Computed values

crystal, space group, theory, volume per atom [Å³/atom]
Rb2K2BeAs2, "R-3m, #166", DFT (r2SCAN), 36.4
PrRhTl4Pb, P4/mmm, r2SCAN+rVV10, 25.6